{"formula": "amorphous In-Zn mixed oxide with a molar In-to-Zn ratio of 1:5", "case": "Zn atom (with a share of the trapped electrons; neighbours O at 1.97, 2.04 and 2.16 Å; nearest metal In at 2.61 Å; 3.68 Å from the defect) at an O vacancy holding one H (charge -1; as H on metal; the missing O was bonded to 2 In and 2 Zn; nearest metals Zn at 1.8 Å, In at 2.3 Å, In at 2.4 Å, Zn at 2.7 Å and Zn at 3.6 Å)", "xc": "r2SCAN", "remark": "not checked against measurements; a learned potential made the glass; it may ionize in a larger cell; metals trap two of the electrons, and in HSE06 such forms are almost never as stable as charge +1; without the cell's charged background, about 0.2 eV higher per unit of positive charge; with the core hole its sign may differ", "Zn 1s BE shift (initial state only) vs. mean Zn BE of the defect-free film [eV]": 0.71, "initial-state chemical shift of the Zn 1s XPS binding energy from the same atom's defect-free value [eV]": 0.22}
{"formula": "In-Ga-Zn oxide (amorphous, 1:3:2 metal atomic ratio)", "case": "Zn atom (bonded to 4 O; 2.92 Å from the defect) at an O vacancy holding one H (charge -1; as H on metal; the missing O was bonded to 2 Ga and 1 Zn; nearest metals Ga at 1.5 Å, Ga at 1.7 Å, Zn at 2.3 Å, Ga at 3.2 Å and Ga at 3.3 Å)", "xc": "r2SCAN", "remark": "not checked against measurements; a learned potential made the glass; metals trap two of the electrons, and in HSE06 such forms are almost never as stable as charge +1; without the cell's charged background, about 0.2 eV higher per unit of positive charge; with the core hole its sign may differ", "Zn 1s BE shift (initial state only) vs. mean Zn BE of the defect-free film [eV]": 0.30, "initial-state chemical shift of the Zn 1s XPS binding energy from the same atom's defect-free value [eV]": 0.07}
{"formula": "amorphous In-Ga-Zn oxide (In:Ga:Zn = 2:1:2)", "case": "Zn atom (bonded to 4 O; 2.40 Å from the defect) at an O vacancy holding two H (charge +2; as one H on metal and a hydroxyl; the missing O was bonded to 3 In and 1 Zn; nearest metals Zn at 1.9 Å, In at 2.1 Å, In at 2.2 Å, Ga at 3.7 Å and In at 3.8 Å)", "xc": "r2SCAN", "remark": "not checked against measurements; a learned potential made the glass; without the cell's charged background, about 0.2 eV higher per unit of positive charge; with the core hole its sign may differ", "Zn 1s BE shift (initial state only) vs. mean Zn BE of the defect-free film [eV]": -0.10, "initial-state chemical shift of the Zn 1s XPS binding energy from the same atom's defect-free value [eV]": -0.15}
{"formula": "amorphous In-Ga-Zn oxide (In:Ga:Zn = 3:2:1)", "case": "Zn atom (bonded to 4 O; 3.44 Å from the defect) at interstitial H (charge +1; as a hydroxyl; nearest metals In at 2.4 Å, In at 2.6 Å, Ga at 3.0 Å, In at 3.1 Å and In at 3.3 Å)", "xc": "r2SCAN", "remark": "not checked against measurements; a learned potential made the glass; without the cell's charged background, about 0.2 eV higher per unit of positive charge; with the core hole its sign may differ", "Zn 1s BE shift (initial state only) vs. mean Zn BE of the defect-free film [eV]": 0.19, "initial-state chemical shift of the Zn 1s XPS binding energy from the same atom's defect-free value [eV]": 0.02}
{"formula": "In-Ga-Zn oxide (amorphous, 2:1:3 metal atomic ratio)", "case": "Zn atom (bonded to 5 O; to 4 O without the defect; 2.38 Å from the defect) at interstitial H (charge +1; as a hydroxyl; nearest metals Zn at 2.4 Å, Ga at 2.4 Å, In at 2.4 Å, Zn at 2.6 Å and In at 2.7 Å)", "xc": "r2SCAN", "remark": "not checked against measurements; a learned potential made the glass; includes a lasting rearrangement of the glass; without the cell's charged background, about 0.2 eV higher per unit of positive charge; with the core hole its sign may differ", "Zn 1s BE shift (initial state only) vs. mean Zn BE of the defect-free film [eV]": 0.42, "initial-state chemical shift of the Zn 1s XPS binding energy from the same atom's defect-free value [eV]": 0.16}
{"formula": "In-Ga-Zn oxide (amorphous, 5:1:6 metal atomic ratio)", "case": "Zn atom (bonded to 4 O; 2.75 Å from the defect) at an O vacancy holding two H (charge +2; as one H on metal and a hydroxyl; the missing O was bonded to 2 In and 1 Ga; nearest metals Ga at 1.8 Å, In at 2.3 Å, In at 2.4 Å, Zn at 3.4 Å and Zn at 3.7 Å)", "xc": "r2SCAN", "remark": "not checked against measurements; a learned potential made the glass; without the cell's charged background, about 0.2 eV higher per unit of positive charge; with the core hole its sign may differ", "Zn 1s BE shift (initial state only) vs. mean Zn BE of the defect-free film [eV]": -0.14, "initial-state chemical shift of the Zn 1s XPS binding energy from the same atom's defect-free value [eV]": -0.23}
{"formula": "In-Ga-Zn oxide (amorphous, 1:3:6 metal atomic ratio)", "case": "Zn atom (bonded to 3 O; to 4 O without the defect; 1.80 Å from the defect) at an O vacancy (charge 0; the missing O was bonded to 4 Zn; nearest metals Zn at 1.6 Å, Zn at 1.8 Å, Zn at 1.9 Å, Zn at 2.6 Å and Ga at 3.5 Å)", "xc": "r2SCAN", "remark": "not checked against measurements; a learned potential made the glass; with the core hole its sign may differ", "Zn 1s BE shift (initial state only) vs. mean Zn BE of the defect-free film [eV]": 0.43, "initial-state chemical shift of the Zn 1s XPS binding energy from the same atom's defect-free value [eV]": 0.71}
{"formula": "amorphous Ga-Zn mixed oxide with a molar Ga-to-Zn ratio of 1:5", "case": "Zn atom (bonded to 5 O; to 4 O without the defect; 3.71 Å from the defect) at interstitial H (charge -1; as a hydroxyl; nearest metals Zn at 2.5 Å, Zn at 2.5 Å, Zn at 2.8 Å, Zn at 2.9 Å and Ga at 3.0 Å)", "xc": "r2SCAN", "remark": "not checked against measurements; a learned potential made the glass; metals trap two of the electrons, and in HSE06 such forms are almost never as stable as charge +1; includes a lasting rearrangement of the glass; without the cell's charged background, about 0.2 eV higher per unit of positive charge; with the core hole its sign may differ", "Zn 1s BE shift (initial state only) vs. mean Zn BE of the defect-free film [eV]": -0.20, "initial-state chemical shift of the Zn 1s XPS binding energy from the same atom's defect-free value [eV]": -0.23}
{"formula": "amorphous Ga-Zn mixed oxide with a molar Ga-to-Zn ratio of 1:1", "case": "Zn atom (bonded to 5 O; 3.74 Å from the defect) at an O vacancy holding two H (charge 0; as two H on metals; the missing O was bonded to 2 Ga and 1 Zn; nearest metals Ga at 1.7 Å, Ga at 2.0 Å, Zn at 2.4 Å, Zn at 3.0 Å and Zn at 3.3 Å)", "xc": "r2SCAN", "remark": "not checked against measurements; a learned potential made the glass; with the core hole its sign may differ", "Zn 1s BE shift (initial state only) vs. mean Zn BE of the defect-free film [eV]": -0.57, "initial-state chemical shift of the Zn 1s XPS binding energy from the same atom's defect-free value [eV]": -0.04}
{"formula": "low-density non-crystalline InGaZnO4 (mass density 5.24 g/cm³)", "case": "Zn atom (bonded to 5 O; 3.76 Å from the defect) at an O vacancy with one H 3.1 Å away (charge -1; as H on metal; the missing O was bonded to 1 In, 2 Ga and 1 Zn; the metals nearest to the vacant site are Zn at 1.6 Å, In at 2.0 Å, Ga at 2.3 Å, In at 3.2 Å and Ga at 3.4 Å)", "xc": "r2SCAN", "remark": "not checked against measurements; a learned potential made the glass; it may ionize in a larger cell; metals trap two of the electrons, and in HSE06 such forms are almost never as stable as charge +1; without the cell's charged background, about 0.2 eV higher per unit of positive charge; with the core hole its sign may differ", "Zn 1s BE shift (initial state only) vs. mean Zn BE of the defect-free film [eV]": -0.56, "initial-state chemical shift of the Zn 1s XPS binding energy from the same atom's defect-free value [eV]": -0.11}
{"formula": "amorphous Ga-Zn mixed oxide with a molar Ga-to-Zn ratio of 1:2", "case": "Zn atom (bonded to 4 O; 3.27 Å from the defect) at an O vacancy with one H 4.0 Å away (charge -1; as H on metal; the missing O was bonded to 1 Ga and 2 Zn; the metals nearest to the vacant site are Zn at 1.4 Å, Zn at 1.7 Å, Ga at 2.1 Å, Ga at 3.1 Å and Zn at 3.2 Å)", "xc": "r2SCAN", "remark": "not checked against measurements; a learned potential made the glass; metals trap two of the electrons, and in HSE06 such forms are almost never as stable as charge +1; without the cell's charged background, about 0.2 eV higher per unit of positive charge; with the core hole its sign may differ", "Zn 1s BE shift (initial state only) vs. mean Zn BE of the defect-free film [eV]": -0.13, "initial-state chemical shift of the Zn 1s XPS binding energy from the same atom's defect-free value [eV]": 0.28}
{"formula": "amorphous Ga-Zn mixed oxide with a molar Ga-to-Zn ratio of 2:1", "case": "Zn atom (bonded to 4 O; 3.37 Å from the defect) at an O vacancy with two H 3.4 and 5.8 Å away (charge +2; as one H on metal and a hydroxyl; the missing O was bonded to 2 Ga and 1 Zn; the metals nearest to the vacant site are Ga at 1.7 Å, Ga at 2.0 Å, Zn at 2.2 Å, Ga at 3.3 Å and Zn at 3.4 Å)", "xc": "r2SCAN", "remark": "not checked against measurements; a learned potential made the glass; includes a lasting rearrangement of the glass; without the cell's charged background, about 0.2 eV higher per unit of positive charge; with the core hole its sign may differ", "Zn 1s BE shift (initial state only) vs. mean Zn BE of the defect-free film [eV]": 0.38, "initial-state chemical shift of the Zn 1s XPS binding energy from the same atom's defect-free value [eV]": -0.08}